Relaxed structures from a DFT study of these cases:
- an O vacancy with added 2 F near the interface of monoclinic HfO2(001) on amorphous SiO2
- an O vacancy near the interface of monoclinic HfO2(001) on amorphous SiO2

They can include metastable forms and reference structures, such as a clean host or a free molecule. Learned potentials proposed many of the starting structures, and made any amorphous part.

A periodic cell (F2Hf50O177Si39), relaxed in r2SCAN:
268
Lattice="11.4649 0 0 0.1224 11.5557 0 0 0 26.6217" pbc="T T T"
O 0.524 4.081 0.046
O 10.484 1.836 0.095
O 2.872 8.645 0.074
O 7.935 8.85 0.114
O 3.441 11.322 0.079
O 1.164 6.732 0.199
O 6.138 4.168 0.298
O 2.768 2.297 0.504
O 9.645 5.296 0.537
O 0.581 9.311 0.499
O 7.441 0.263 0.607
O 5.457 7.028 0.729
Hf 5.667 11.411 0.691
Hf 3.55 6.789 0.942
Hf 9.991 9.02 0.974
Hf 0.77 2.237 1.216
Hf 7.75 4.496 1.233
Hf 9.112 0.79 1.392
Hf 4.717 3.198 1.384
Hf 2.398 10.101 1.537
Hf 0.13 5.586 1.582
Hf 6.822 7.988 1.673
O 1.182 0.316 1.765
O 8.303 2.693 1.802
O 3.61 4.91 1.75
O 5.864 9.735 1.891
O 10.63 7.359 2.001
O 5.468 1.453 2.36
O 10.123 10.694 2.389
O 0.911 3.775 2.539
O 7.744 6.168 2.456
O 3.284 8.36 2.551
O 10.807 1.752 2.734
O 8.611 8.669 2.723
O 6.293 4.025 2.82
O 1.672 6.277 2.823
O 3.858 10.974 2.758
O 3.54 2.86 3.228
O 10.327 5.12 3.233
O 8.125 0.557 3.269
O 1.243 9.741 3.264
O 5.871 7.574 3.478
Hf 0.208 0.008 3.647
Hf 7.14 2.299 3.685
Hf 2.62 4.627 3.698
Hf 9.494 6.974 3.712
Hf 4.832 9.354 3.735
Hf 3.97 1.058 4.023
Hf 1.767 7.939 4.124
Hf 8.663 10.306 4.089
Hf 10.858 3.357 4.153
Hf 6.32 5.693 4.171
O 1.935 0.792 4.401
O 8.854 3.036 4.505
O 4.324 5.388 4.481
O 6.652 10.006 4.468
O 11.226 7.558 4.566
O 5.862 1.317 5.03
O 10.541 10.556 5.032
O 1.312 3.64 5.098
O 8.219 5.931 5.109
O 3.643 8.254 5.144
O 11.149 1.473 5.331
O 4.368 10.731 5.329
O 6.598 3.783 5.389
O 2.067 6.084 5.417
O 8.951 8.391 5.379
O 3.595 2.047 5.907
O 1.361 8.98 5.916
O 8.271 11.323 5.9
O 10.5 4.384 5.961
O 5.958 6.619 6.044
Hf 1.591 1.74 6.282
Hf 8.479 4.053 6.349
Hf 10.851 8.62 6.347
Hf 6.276 10.969 6.289
Hf 3.932 6.362 6.377
Hf 9.892 0.421 6.696
Hf 5.316 2.751 6.725
Hf 3.111 9.657 6.731
Hf 0.779 5.064 6.785
Hf 7.703 7.354 6.796
O 2.137 11.45 7.038
O 8.974 2.239 7.141
O 4.372 4.538 7.147
O 11.333 6.863 7.242
O 6.763 9.16 7.153
O 10.877 10.289 7.625
O 6.207 1.048 7.657
O 1.66 3.351 7.713
O 4.01 7.971 7.744
O 8.579 5.663 7.751
O 0.09 1.292 7.941
O 4.781 10.526 7.894
O 7.023 3.623 7.995
O 2.455 5.916 8.046
O 9.358 8.194 8.048
O 8.783 0.058 8.488
O 2.004 9.302 8.508
O 4.288 2.435 8.564
O 11.167 4.705 8.616
O 6.663 7.035 8.678
Hf 7.89 1.864 8.916
Hf 1.072 11.107 8.861
Hf 3.335 4.206 8.979
Hf 5.676 8.821 8.952
Hf 10.236 6.513 9.079
Hf 4.706 0.564 9.293
Hf 0.126 2.887 9.353
Hf 7.127 5.209 9.431
Hf 2.48 7.555 9.431
Hf 9.359 9.847 9.361
O 2.677 0.264 9.682
O 5.115 4.915 9.842
O 9.624 2.416 9.874
O 0.55 7.073 9.938
O 7.407 9.444 9.86
O 11.249 10.112 10.176
O 6.573 0.833 10.261
O 2.012 3.106 10.308
O 9.005 5.303 10.329
O 4.368 7.701 10.334
O 5.051 10.266 10.428
O 0.435 0.99 10.536
O 7.313 3.283 10.541
O 2.85 5.535 10.659
O 9.732 7.849 10.751
O 4.287 1.576 11.099
O 8.971 11.021 11.092
O 2.161 8.812 11.155
O 11.246 3.843 11.254
Hf 2.28 1.286 11.468
O 6.792 6.104 11.516
Hf 9.191 3.638 11.582
Hf 4.779 5.902 11.622
Hf 0.146 8.212 11.724
Hf 6.127 2.149 11.811
Hf 7.134 10.323 11.755
Hf 10.745 11.523 11.822
Hf 4.005 9.292 11.871
Hf 1.523 4.572 12.024
F 5.965 8.52 11.967
F 3.04 11.07 12.272
O 5.041 3.894 12.454
Hf 8.458 7.12 12.495
O 1.466 6.775 12.566
O 8.198 9.029 12.713
O 11.094 9.834 12.678
O 9.683 1.622 12.841
O 2.545 2.888 12.831
O 7.229 0.638 12.91
O 7.638 3.041 13.038
O 3.973 7.563 13.013
O 0.815 0.61 13.102
O 9.355 4.974 13.074
O 5.39 10.615 13.084
O 3.266 5.256 13.341
O 10.518 7.081 13.256
Si 3.978 3.248 13.54
O 4.816 1.706 13.596
Si 2.69 6.763 13.623
Si 8.278 1.679 13.66
O 0.464 4.731 13.68
Si 10.592 5.559 13.967
Si 5.019 0.166 14.239
O 1.648 9.796 14.238
O 8.061 6.903 14.44
Si 0.833 11.244 14.429
O 10.761 10.993 14.954
O 3.831 11.245 15.006
O 3.876 3.492 15.097
O 2.274 7.352 15.076
O 8.204 1.67 15.286
O 6.099 0.276 15.423
Si 1.653 8.788 15.527
O 10.391 5.355 15.566
O 8.979 9.095 15.648
O 1.412 0.348 15.759
Si 8.237 7.652 15.844
O 0.111 8.694 15.988
Si 10.372 9.802 16.003
Si 6.893 1.405 16.253
Si 2.878 11.159 16.294
O 6.021 2.772 16.454
Si 4.616 3.597 16.512
O 6.77 7.847 16.468
O 2.553 9.588 16.628
O 4.788 5.181 16.774
O 9.037 6.869 17.045
Si 10.267 5.827 17.108
O 10.297 10.451 17.469
O 3.396 0.345 17.564
O 3.558 2.996 17.565
O 0.175 6.552 17.571
O 7.208 0.799 17.717
O 4.566 7.725 17.687
Si 6.074 8.338 17.82
Si 4.217 6.156 17.941
O 6.31 9.927 17.87
O 2.64 5.974 18.132
O 10.042 4.67 18.262
Si 3.089 1.706 18.399
O 1.515 1.736 18.731
Si 7.047 11.091 18.72
Si 1.226 6.375 18.78
Si 10.097 10.622 19.051
O 6.647 7.737 19.228
O 5.006 5.667 19.265
O 8.495 10.683 19.344
O 10.753 0.403 19.503
O 1.381 7.743 19.608
O 3.997 1.71 19.716
Si 10.737 4.399 19.736
O 0.674 5.213 19.759
Si 0.409 1.49 19.896
O 10.787 9.391 19.855
O 5.982 11.377 19.9
O 11.052 2.858 20.062
Si 6.154 6.453 20.079
O 7.406 5.486 20.345
Si 0.756 8.939 20.471
O 1.842 10.154 20.454
Si 4.848 0.777 20.712
O 9.815 4.893 20.974
O 1.222 1.021 21.24
O 5.864 1.716 21.532
O 5.467 6.833 21.506
Si 8.34 5.035 21.585
Si 2.224 11.245 21.609
O 3.833 11.539 21.589
O 5.228 4.198 21.982
O 0.552 8.495 22.022
O 7.759 3.61 22.165
Si 6.259 3.012 22.386
Si 5.029 5.697 22.574
O 8.293 6.201 22.734
O 1.727 10.6 23.034
O 3.531 5.823 23.099
Si 0.744 9.326 23.398
O 6.063 2.495 23.918
O 5.987 5.815 23.875
O 10.771 9.805 23.939
Si 7.372 6.599 24.026
O 10.118 0.693 24.319
O 7.085 8.161 24.278
O 11.226 2.979 24.406
O 1.685 4.689 24.351
O 8.27 10.402 24.49
O 3.529 1.429 24.58
Si 3.198 5.175 24.556
O 1.322 8.385 24.579
O 10.68 5.49 24.754
Si 9.799 10.756 24.793
Si 4.8 2.436 24.904
O 4.117 3.888 24.934
Si 0.313 4.355 25.059
Si 11.082 1.604 25.196
Si 7.259 9.418 25.303
O 8.118 6.021 25.352
O 1.118 1.061 25.655
O 3.436 6.226 25.702
O 5.928 10.206 25.721
Si 9.673 6.211 25.787
Si 2.751 1.092 25.968
O 10.128 7.722 26
Si 1.372 8.212 26.181
O 5.205 1.834 26.374
O 9.967 10.762 26.411

A periodic cell (F2Hf50O177Si39, charge +1, net moment 1 μB), relaxed in r2SCAN:
268
Lattice="11.4649 0 0 0.1224 11.5557 0 0 0 26.6217" pbc="T T T"
O 10.484 1.833 0.103
O 0.526 4.078 0.051
O 2.877 8.643 0.081
O 7.936 8.843 0.117
O 3.441 11.32 0.089
O 1.17 6.731 0.206
O 6.142 4.163 0.309
O 2.776 2.294 0.518
O 9.64 5.295 0.535
O 0.585 9.307 0.506
O 7.444 0.256 0.623
O 5.463 7.017 0.741
Hf 5.671 11.403 0.684
Hf 3.553 6.783 0.934
Hf 9.994 9.015 0.972
Hf 0.774 2.233 1.216
Hf 7.755 4.49 1.24
Hf 9.118 0.784 1.396
Hf 4.717 3.193 1.386
Hf 2.399 10.096 1.539
Hf 0.13 5.582 1.578
Hf 6.824 7.988 1.674
O 1.182 0.31 1.776
O 8.302 2.686 1.816
O 3.608 4.906 1.758
O 5.858 9.729 1.898
O 10.63 7.354 2.009
O 5.47 1.451 2.376
O 10.126 10.69 2.403
O 0.911 3.772 2.544
O 7.747 6.164 2.467
O 3.284 8.354 2.562
O 10.81 1.748 2.743
O 8.612 8.666 2.732
O 6.295 4.023 2.83
O 1.665 6.272 2.833
O 3.854 10.968 2.773
O 3.539 2.854 3.238
O 10.323 5.112 3.237
O 8.131 0.552 3.286
O 1.243 9.734 3.274
O 5.877 7.572 3.491
Hf 0.208 -0.001 3.648
Hf 7.139 2.29 3.684
Hf 2.62 4.62 3.693
Hf 9.494 6.966 3.71
Hf 4.831 9.346 3.737
Hf 3.972 1.052 4.025
Hf 10.858 3.351 4.149
Hf 1.768 7.932 4.122
Hf 8.665 10.3 4.093
Hf 6.319 5.688 4.17
O 1.934 0.787 4.411
O 8.854 3.029 4.517
O 4.322 5.387 4.487
O 6.653 10.01 4.474
O 11.226 7.552 4.575
O 5.864 1.306 5.05
O 10.543 10.544 5.049
O 1.309 3.631 5.106
O 8.219 5.92 5.125
O 3.643 8.242 5.158
O 11.144 1.461 5.343
O 4.365 10.719 5.343
O 6.596 3.774 5.397
O 2.064 6.074 5.427
O 8.949 8.38 5.39
O 3.595 2.038 5.919
O 1.362 8.97 5.93
O 8.275 11.307 5.928
O 10.5 4.376 5.971
O 5.959 6.605 6.058
Hf 1.591 1.732 6.278
Hf 8.48 4.045 6.345
Hf 10.853 8.614 6.342
Hf 6.276 10.962 6.288
Hf 3.932 6.355 6.374
Hf 9.898 0.411 6.702
Hf 5.317 2.743 6.722
Hf 3.11 9.65 6.734
Hf 0.78 5.055 6.778
Hf 7.705 7.339 6.792
O 2.133 11.439 7.048
O 4.364 4.527 7.15
O 6.752 9.141 7.145
O 8.969 2.227 7.155
O 11.328 6.852 7.249
O 10.875 10.277 7.647
O 6.212 1.041 7.685
O 1.656 3.349 7.724
O 8.585 5.65 7.778
O 4.01 7.96 7.765
O 4.781 10.52 7.912
O 0.091 1.286 7.952
O 7.02 3.619 8.001
O 2.452 5.916 8.059
O 9.359 8.184 8.063
O 8.802 0.057 8.534
O 2.012 9.296 8.531
O 4.289 2.428 8.572
O 11.159 4.7 8.629
O 6.664 7.026 8.688
Hf 7.889 1.856 8.908
Hf 5.676 8.808 8.935
Hf 1.077 11.103 8.866
Hf 3.333 4.201 8.973
Hf 10.249 6.503 9.067
Hf 4.701 0.567 9.293
Hf 0.135 2.879 9.351
Hf 7.12 5.199 9.424
Hf 2.498 7.549 9.441
Hf 9.379 9.828 9.36
O 2.686 0.261 9.688
O 5.115 4.906 9.844
O 7.406 9.457 9.833
O 9.622 2.424 9.878
O 0.547 7.09 9.947
O 11.257 10.112 10.199
O 6.589 0.783 10.309
O 2.013 3.107 10.316
O 8.989 5.355 10.404
O 4.399 7.714 10.371
O 0.438 0.987 10.546
O 7.318 3.268 10.542
O 5.082 10.26 10.454
O 2.856 5.539 10.666
O 9.72 7.874 10.776
O 4.299 1.577 11.102
O 2.183 8.801 11.183
O 8.97 10.938 11.154
O 11.242 3.845 11.255
Hf 2.288 1.283 11.474
O 6.778 6.095 11.511
Hf 9.201 3.602 11.583
Hf 4.765 5.884 11.629
Hf 7.042 10.428 11.643
Hf 0.181 8.211 11.742
Hf 6.123 2.167 11.832
Hf 10.764 11.508 11.843
Hf 4.024 9.277 11.902
Hf 1.526 4.564 12.023
F 6.056 8.573 12.05
F 3.046 11.059 12.263
Hf 8.519 6.963 12.361
O 5.043 3.898 12.472
O 1.487 6.764 12.585
O 8.285 9.063 12.646
O 11.1 9.818 12.699
O 9.679 1.627 12.826
O 2.547 2.888 12.831
O 7.229 0.655 12.906
O 7.653 3.055 13.047
O 4.001 7.542 13.025
O 0.825 0.61 13.098
O 9.329 5.01 13.065
O 5.393 10.649 13.072
O 10.543 7.06 13.231
O 3.268 5.242 13.358
O 4.81 1.717 13.605
Si 3.967 3.262 13.561
Si 2.708 6.756 13.646
Si 8.281 1.684 13.67
O 0.45 4.696 13.667
Si 10.604 5.553 13.961
O 1.665 9.816 14.244
Si 5.021 0.181 14.253
O 7.998 7.057 14.289
Si 0.86 11.268 14.446
O 10.784 11.03 14.957
O 3.85 11.218 15.019
O 3.855 3.478 15.118
O 2.286 7.37 15.083
O 8.213 1.677 15.291
O 6.113 0.291 15.419
O 10.382 5.348 15.546
Si 1.653 8.805 15.534
O 8.975 9.148 15.576
O 1.446 0.382 15.758
Si 8.206 7.719 15.751
O 0.101 8.709 15.957
Si 10.37 9.826 15.988
Si 6.896 1.419 16.264
Si 2.895 11.171 16.312
O 6.026 2.788 16.444
O 6.748 7.9 16.394
Si 4.617 3.608 16.524
O 2.534 9.607 16.647
O 4.78 5.197 16.754
O 9.001 6.892 16.923
Si 10.232 5.857 17.079
O 10.271 10.437 17.462
O 3.422 0.365 17.567
O 3.573 3.015 17.591
O 0.129 6.593 17.552
O 4.563 7.738 17.649
O 7.199 0.809 17.725
Si 6.073 8.342 17.783
Si 4.193 6.176 17.916
O 6.315 9.929 17.866
O 2.608 6.013 18.074
O 9.995 4.708 18.233
Si 3.096 1.719 18.414
O 1.518 1.736 18.719
Si 1.199 6.397 18.748
Si 7.037 11.095 18.727
Si 10.086 10.624 19.048
O 4.962 5.681 19.248
O 6.653 7.703 19.17
O 8.486 10.692 19.347
O 10.752 0.405 19.474
O 1.361 7.749 19.597
O 3.992 1.722 19.735
Si 10.712 4.409 19.698
O 0.654 5.215 19.705
Si 0.399 1.498 19.875
O 10.773 9.395 19.855
O 5.963 11.376 19.897
O 11.031 2.866 20.006
Si 6.138 6.442 20.05
O 7.38 5.464 20.32
Si 0.743 8.943 20.471
O 1.827 10.16 20.452
Si 4.838 0.776 20.725
O 9.8 4.898 20.943
O 1.203 1.031 21.226
O 5.862 1.704 21.546
O 5.464 6.829 21.483
Si 8.326 5.031 21.561
Si 2.204 11.255 21.604
O 3.815 11.542 21.593
O 5.229 4.193 21.979
O 0.544 8.497 22.022
O 7.759 3.606 22.154
Si 6.261 3.008 22.386
Si 5.03 5.697 22.559
O 8.284 6.202 22.705
O 1.705 10.612 23.031
O 3.534 5.817 23.095
Si 0.737 9.328 23.398
O 6.071 2.499 23.923
O 5.986 5.824 23.86
Si 7.376 6.6 24.005
O 10.763 9.793 23.951
O 10.125 0.688 24.326
O 7.096 8.162 24.27
O 11.225 2.978 24.412
O 1.696 4.677 24.358
O 8.268 10.409 24.503
O 3.535 1.429 24.589
Si 3.208 5.171 24.553
O 1.326 8.39 24.581
O 10.695 5.494 24.758
Si 9.8 10.755 24.8
Si 4.809 2.435 24.907
O 4.127 3.888 24.949
Si 0.321 4.353 25.06
Si 11.084 1.605 25.201
O 8.127 6.018 25.328
Si 7.263 9.411 25.301
O 1.122 1.071 25.673
O 3.442 6.226 25.698
O 5.93 10.195 25.728
Si 9.674 6.207 25.781
Si 2.757 1.093 25.974
O 10.131 7.717 26.01
Si 1.376 8.211 26.181
O 5.212 1.828 26.381
O 9.968 10.761 26.422

A periodic cell (F2Hf50O177Si39, charge +2), relaxed in r2SCAN:
268
Lattice="11.4649 0 0 0.1224 11.5557 0 0 0 26.6217" pbc="T T T"
O 0.54 4.064 0.048
O 10.487 1.826 0.099
O 2.885 8.624 0.102
O 7.934 8.828 0.114
O 3.442 11.299 0.102
O 1.175 6.72 0.204
O 6.125 4.139 0.295
O 2.783 2.269 0.525
O 9.649 5.276 0.541
O 0.592 9.292 0.52
O 7.451 0.229 0.63
Hf 5.678 11.383 0.657
O 5.456 6.971 0.781
Hf 3.539 6.753 0.94
Hf 9.994 8.999 0.964
Hf 0.777 2.213 1.208
Hf 7.742 4.477 1.214
Hf 9.126 0.77 1.389
Hf 4.71 3.169 1.374
Hf 0.129 5.566 1.57
Hf 2.401 10.077 1.552
Hf 6.816 7.982 1.665
O 1.181 0.289 1.787
O 8.289 2.671 1.798
O 3.58 4.867 1.755
O 5.825 9.708 1.886
O 10.629 7.339 2.009
O 5.463 1.431 2.369
O 10.13 10.674 2.412
O 0.909 3.752 2.545
O 7.746 6.146 2.457
O 3.278 8.332 2.581
O 10.805 1.733 2.734
O 8.606 8.655 2.722
O 6.287 4.012 2.811
O 1.66 6.26 2.832
O 3.838 10.946 2.808
O 10.332 5.099 3.245
O 8.142 0.541 3.291
O 3.546 2.833 3.269
O 1.247 9.717 3.31
O 5.899 7.57 3.51
Hf 0.321 11.533 3.644
Hf 7.126 2.268 3.654
Hf 2.604 4.593 3.685
Hf 9.483 6.948 3.693
Hf 4.821 9.321 3.742
Hf 3.964 1.026 4.032
Hf 10.85 3.326 4.135
Hf 6.315 5.669 4.143
Hf 1.754 7.904 4.13
Hf 8.66 10.28 4.085
O 1.926 0.773 4.42
O 8.841 3.025 4.495
O 4.31 5.392 4.455
O 6.641 10.023 4.455
O 11.208 7.549 4.576
O 5.855 1.287 5.04
O 1.296 3.588 5.119
O 8.207 5.902 5.117
O 10.543 10.507 5.067
O 3.633 8.213 5.17
O 11.125 1.433 5.329
O 6.578 3.756 5.371
O 2.04 6.03 5.418
O 8.917 8.36 5.377
O 4.353 10.673 5.385
O 8.272 11.256 5.943
O 3.589 1.958 5.98
O 10.484 4.35 5.972
O 1.363 8.872 6.009
O 5.945 6.545 6.065
Hf 1.575 1.681 6.279
Hf 8.465 4.034 6.312
Hf 3.922 6.33 6.334
Hf 10.826 8.599 6.337
Hf 6.275 10.925 6.287
Hf 9.899 0.392 6.695
Hf 5.327 2.723 6.687
Hf 0.752 5.021 6.763
Hf 7.677 7.329 6.771
Hf 3.103 9.612 6.754
O 2.037 11.336 7.014
O 8.949 2.212 7.123
O 4.305 4.483 7.105
O 6.658 9.082 7.116
O 11.288 6.814 7.242
O 6.203 1.015 7.657
O 1.652 3.321 7.738
O 10.876 10.254 7.679
O 8.555 5.638 7.776
O 3.978 7.901 7.777
O 0.075 1.271 7.935
O 7.006 3.616 7.972
O 2.419 5.89 8.035
O 9.324 8.18 8.025
O 4.752 10.486 7.982
O 8.809 0.075 8.521
O 4.413 2.479 8.613
O 11.159 4.682 8.659
O 6.643 7.02 8.72
O 2.077 9.278 8.704
Hf 7.89 1.86 8.882
Hf 3.307 4.139 8.922
Hf 1.084 11.071 8.887
Hf 10.209 6.484 9.039
Hf 5.609 8.762 8.961
Hf 4.704 0.591 9.245
Hf 0.136 2.837 9.345
Hf 9.322 9.828 9.319
O 2.678 0.554 9.422
Hf 7.104 5.173 9.396
Hf 2.451 7.413 9.399
O 7.312 9.572 9.719
O 5.055 4.918 9.822
O 9.618 2.433 9.87
O 0.468 7.145 9.955
O 11.2 10.053 10.233
O 6.581 0.816 10.264
O 2.048 3.042 10.332
O 8.953 5.347 10.399
O 4.31 7.687 10.428
O 0.405 0.956 10.497
O 7.299 3.282 10.519
O 2.72 5.517 10.62
O 5.032 10.188 10.612
O 9.541 7.914 10.706
O 4.311 1.436 11.147
F 2.232 10.569 11.106
O 8.939 10.943 11.123
O 11.293 3.756 11.314
Hf 2.294 1.183 11.415
Hf 4.704 5.905 11.548
O 6.682 6.077 11.539
Hf 9.216 3.63 11.581
O 2.032 8.403 11.582
Hf 7.049 10.468 11.6
Hf 11.288 8.344 11.682
Hf 10.579 0.02 11.823
Hf 6.138 2.177 11.793
Hf 1.617 4.424 11.991
Hf 3.846 9.645 12.107
O 4.933 3.791 12.445
Hf 8.315 7.019 12.405
O 7.465 8.751 12.374
O 1.606 7.354 12.515
O 9.656 1.653 12.821
O 10.898 9.896 12.766
O 7.229 0.675 12.888
O 2.545 2.793 12.883
F 3.281 11.482 12.899
O 0.766 0.593 13.045
O 7.627 3.084 13.016
O 9.464 4.923 13.085
O 4.095 7.899 13.126
O 5.474 10.506 13.14
O 3.275 5.533 13.168
O 10.416 7.167 13.156
O 0.649 5.23 13.489
Si 4.02 3.009 13.573
O 4.871 1.586 13.722
Si 8.259 1.726 13.665
Si 2.859 7 13.664
Si 10.63 5.69 13.912
O 1.685 9.818 14.209
Si 5.115 0.029 14.354
O 8.058 6.907 14.366
Si 0.915 11.304 14.427
O 3.887 3.609 15.017
O 2.306 7.403 15.109
O 10.898 11.073 15.077
O 4.087 10.91 15.233
O 8.238 1.747 15.282
O 6.28 0.22 15.422
O 8.976 9.15 15.447
O 10.532 5.415 15.497
Si 1.603 8.819 15.529
O 1.681 0.461 15.594
Si 8.252 7.703 15.752
O 11.508 8.638 15.838
Si 10.359 9.799 15.959
Si 6.94 1.428 16.267
Si 2.951 11.128 16.349
O 5.988 2.749 16.376
O 6.813 7.895 16.423
Si 4.611 3.623 16.466
O 2.364 9.641 16.702
O 4.804 5.194 16.757
O 9.113 6.941 16.914
Si 10.331 5.891 17.049
O 3.538 2.983 17.472
O 0.219 6.618 17.549
O 10.218 10.287 17.469
O 3.418 0.339 17.616
O 4.605 7.752 17.632
O 7.236 0.852 17.739
Si 6.114 8.366 17.791
O 6.354 9.955 17.847
Si 4.243 6.188 17.922
O 2.666 6.014 18.107
O 10.06 4.728 18.18
Si 3.096 1.738 18.392
O 1.521 1.762 18.694
Si 7.054 11.123 18.729
Si 1.251 6.391 18.772
Si 10.085 10.588 19.047
O 5.025 5.7 19.242
O 6.674 7.75 19.194
O 10.78 0.38 19.372
O 8.493 10.714 19.366
O 1.384 7.735 19.634
O 4.015 1.796 19.698
Si 10.733 4.406 19.664
O 0.688 5.189 19.693
Si 0.388 1.492 19.829
O 10.779 9.388 19.888
O 5.946 11.406 19.863
O 11.002 2.848 19.952
Si 6.175 6.475 20.064
O 7.419 5.5 20.328
O 1.834 10.156 20.45
Si 0.756 8.936 20.489
Si 4.833 0.82 20.691
O 9.823 4.895 20.911
O 1.169 1.026 21.192
O 5.872 1.718 21.524
O 5.483 6.843 21.493
O 3.675 0.04 21.55
Si 8.359 5.03 21.556
Si 2.195 11.27 21.585
O 5.243 4.2 21.962
O 0.566 8.495 22.041
O 7.775 3.608 22.14
Si 6.273 3.015 22.371
Si 5.045 5.699 22.555
O 8.326 6.181 22.723
O 1.711 10.634 23.023
O 3.552 5.817 23.098
Si 0.76 9.34 23.406
O 6.071 2.495 23.906
O 6.006 5.803 23.857
Si 7.396 6.576 24.006
O 10.784 9.791 23.968
O 10.126 0.683 24.328
O 7.117 8.139 24.266
O 11.248 2.965 24.407
O 1.702 4.688 24.352
Si 3.219 5.162 24.548
O 8.28 10.395 24.503
O 3.536 1.405 24.588
O 1.354 8.407 24.592
O 10.695 5.475 24.761
Si 9.809 10.748 24.802
Si 4.811 2.418 24.892
O 4.119 3.866 24.944
Si 0.333 4.343 25.055
Si 11.091 1.596 25.197
O 8.126 5.996 25.348
Si 7.274 9.392 25.288
O 1.125 1.057 25.686
O 3.457 6.207 25.705
O 5.937 10.174 25.711
Si 9.678 6.188 25.784
Si 2.763 1.071 25.975
O 10.133 7.699 26.013
Si 1.387 8.204 26.186
O 5.216 1.804 26.367
O 9.972 10.753 26.428
